Compound; Space group; System; Method; Result
Si2GeSn; P3m1, No. 156; -; r²SCAN; "a-axis length 4.091 Å; lattice constant c 20.05 Å"
Ti5Mo3; Pmm2, No. 25; titanium-site tantalum (site 1 of 4), sublattice concentration 1/20; r²SCAN; "a-axis length 3.177 Å; lattice constant b 6.361 Å; lattice constant c 6.476 Å; average distance from the dopant site to its 14 nearest neighbors 2.989 Å; relative change in volume per atom 0.064 %"
Sc3ZnAl3Si2; P-62m, No. 189; -; r²SCAN; "a-axis length 6.727 Å; lattice constant c 3.933 Å"
Zr2Ni2GaSb; Fdd2, No. 43; zirconium-site tantalum, sublattice concentration 1/8; r²SCAN; "a-axis length 8.463 Å; lattice constant b 8.458 Å; lattice constant c 11.94 Å; average distance from the dopant site to its 10 nearest neighbors 2.789 Å; relative change in volume per atom -1.090 %"
HfTiFe2Ir2Ga2; P-4m2; -; r²SCAN; "a-axis length 4.276 Å; lattice constant c 6.069 Å"
In2Sb2S3Te3; R3m, No. 160; -; r2SCAN+D3(BJ); "a-axis length 4.046 Å; lattice constant c 57.61 Å"
Sb3Te2S; P-3m1; P substituting for Sb (site 2 of 3), 1 in 18; r2SCAN+D3(BJ); "a-axis length 4.155 Å; lattice constant c 24.05 Å; average distance from the dopant site to its 6 nearest neighbors 2.901 Å; relative change in volume per atom -0.678 %"
Hf3ZrS7Se; P3m1; Sb substituting for Hf (site 2 of 3), 1 in 12; r2SCAN+D3(BJ); "a-axis length 3.667 Å; lattice constant c 23.67 Å; average distance from the dopant site to its 6 nearest neighbors 2.649 Å; relative change in volume per atom 0.778 %"
TiMo3Se8; P-6m2, No. 187; selenium-site arsenic (site 2 of 4), sublattice concentration 1/24; r2SCAN+D3(BJ); "a-axis length 3.348 Å; lattice constant c 25.59 Å; average distance from the dopant site to its 3 nearest neighbors 2.525 Å; relative change in volume per atom -0.584 %"
BaHfV2O8; P-3m1, No. 164; oxygen-site nitrogen (3-fold site), with 4.17% nitrogen; GGA-PBEsol; "a-axis length 5.616 Å; lattice constant c 7.233 Å; mean nearest-neighbor distance dNN of the dopant site 1.767 Å; relative change in volume per atom 0.742 %"
MoO2; R3m; P substituting for O (site 1 of 2), 1 in 24; r2SCAN+D3(BJ); "a-axis length 2.830 Å; lattice constant c 15.27 Å; average distance from the dopant site to its 3 nearest neighbors 2.366 Å; relative change in volume per atom 4.709 %"
Ti2InN MAX phase; -; indium-site tin, sublattice concentration 1/8; r²SCAN; "a-axis length 3.068 Å; lattice constant c 14.02 Å; average distance from the dopant site to its 12 nearest neighbors 3.012 Å; relative change in volume per atom -0.159 %"